compound & symmetry & case & functional & result & experimental value \\
\hline
Hf2TiSe6 & - & sheet & r2SCAN meta-GGA & lattice constant a 3.707 Å; lattice constant b 19.24 Å; mean distance to the nearest neighbour 2.612 Å; height between the outermost atoms 3.146 Å; shortest distance from Hf to its first shell of neighbours 2.642 Å; longest distance from Hf to its first shell of neighbours 2.683 Å & - \\
Ca₂O₆ReTi & No. 225 & - & GGA-PBEsol & lattice constant a 7.758 Å; density 5.837 g/cm³; mean distance to the nearest neighbour 2.095 Å & - \\
AsGa₄P₂Sb & No. 25 & under biaxial strain of +1% in the (100) plane & GGA-PBE & lattice constant a 4.040 Å; lattice constant b 8.205 Å; lattice constant c 5.792 Å; density 4.649 g/cm³; mean distance to the nearest neighbour 2.466 Å; shortest distance from P to its first shell of neighbours 2.434 Å & - \\
HgPb₂Sn & No. 8 & - & GGA-PBEsol & lattice constant a 6.056 Å; lattice constant b 3.410 Å; lattice constant c 10.78 Å; density 11.08 g/cm³; mean distance to the nearest neighbour 3.193 Å; β of the conventional cell 98.98 ° & - \\
PtSe₄Sn & - & ultrathin sheet, in-plane uniaxial ε = +1.2%, ⊥ shortest lattice translation & GGA-PBE & lattice constant a 3.806 Å; lattice constant b 6.668 Å; mean distance to the nearest neighbour 2.576 Å; height between the outermost atoms 2.997 Å; shortest distance from Pt to its first shell of neighbours 2.543 Å; longest distance from Pt to its first shell of neighbours 2.544 Å & - \\
α-CNa₂O₃ & - & under biaxial strain of +3% in the (0001) plane & GGA-PBE & lattice constant a 5.431 Å; lattice constant c 6.159 Å; density 2.238 g/cm³; mean distance to the nearest neighbour 1.721 Å; shortest distance from C to its first shell of neighbours 1.301 Å; longest distance from C to its first shell of neighbours 1.301 Å & unstrained CNa2O3 (C2/m): density = 2.54 g/cm³ (298 K); unstrained CNa2O3 (α, Na2SO4(I) type, P63/mmc): a = 5.22, c = 6.75 Å (high-temperature hexagonal phase) \\
ordered Ge₀.₂₅Si₀.₇₅ & No. 160 & - & GGA-PBEsol & lattice constant a 3.880 Å; lattice constant c 19.00 Å; density 3.155 g/cm³; mean distance to the nearest neighbour 2.363 Å; shortest distance from Si to its first shell of neighbours 2.350 Å; longest distance from Si to its first shell of neighbours 2.401 Å & - \\
Zr4PtZn & C2/m & - & GGA-PBEsol & lattice constant a 11.32 Å; lattice constant b 3.313 Å; lattice constant c 6.525 Å; density 8.848 g/cm³; mean distance to the nearest neighbour 2.866 Å; β of the conventional cell 106.4 ° & - \\
KLaO₆Sn₂ & No. 123 & +2% [001] uniaxial strain & GGA-PBEsol & lattice constant a 4.030 Å; lattice constant c 8.349 Å; density 6.262 g/cm³; mean distance to the nearest neighbour 2.198 Å; shortest distance from Sn to its first shell of neighbours 2.043 Å; longest distance from Sn to its first shell of neighbours 2.125 Å & - \\
KP₃Sn₃ & No. 62 & -2.4% [010] uniaxial strain & GGA-PBE & lattice constant a 10.54 Å; lattice constant b 3.910 Å; lattice constant c 19.94 Å; density 3.948 g/cm³; mean distance to the nearest neighbour 2.673 Å; shortest distance from K to its first shell of neighbours 3.317 Å & - \\
ScTaGe4 & F222 & +0.8% uniaxial strain along [100] & GGA-PBE & lattice constant a 5.202 Å; lattice constant b 8.822 Å; lattice constant c 9.029 Å; density 8.277 g/cm³; mean distance to the nearest neighbour 2.700 Å; shortest distance from Sc to its first shell of neighbours 2.709 Å & - \\
ordered Si₀.₅Ge₀.₅ & No. 156 & +2% [0001] uniaxial strain & GGA-PBEsol & lattice constant a 3.919 Å; lattice constant c 9.810 Å; density 3.845 g/cm³; mean distance to the nearest neighbour 2.405 Å; shortest distance from Si to its first shell of neighbours 2.382 Å; longest distance from Si to its first shell of neighbours 2.436 Å & - \\
ordered Sn₀.₂₅Ge₀.₇₅Se & No. 6 & +0.75% [010] uniaxial strain & rev-vdW-DF2 & lattice constant a 4.388 Å; lattice constant b 3.993 Å; lattice constant c 11.22 Å; density 5.510 g/cm³; mean distance to the nearest neighbour 2.614 Å; shortest distance from Ge to its first shell of neighbours 2.560 Å & - \\
Co₂NiSi₆ & No. 164 & under 5 GPa pressure & GGA-PBE & lattice constant a 3.781 Å; lattice constant c 9.207 Å; density 5.028 g/cm³; mean distance to the nearest neighbour 2.289 Å; mean distance from the Ni site to its 8 nearest neighbours 2.331 Å & - \\
pyrite-type SnO2 & Pa-3 & -1% biaxial strain in the (111) plane & GGA-PBE & lattice constant a 5.153 Å; density 7.315 g/cm³; mean distance to the nearest neighbour 2.097 Å; shortest distance from O to its first shell of neighbours 2.092 Å; longest distance from O to its first shell of neighbours 2.120 Å; strain normal to the (111) plane 0.748 % & unstrained SnO2 (cassiterite, P42/mnm): density = 6.99 g/cm³ (pure material) \\
Mo₂S₇SeW₂ & No. 156 & under biaxial strain of +1% in the (0001) plane & PBE+D3(BJ) & lattice constant a 3.198 Å; lattice constant c 24.27 Å; density 6.665 g/cm³; mean distance to the nearest neighbour 2.421 Å; shortest distance from Se to its first shell of neighbours 2.529 Å; longest distance from Se to its first shell of neighbours 2.529 Å & - \\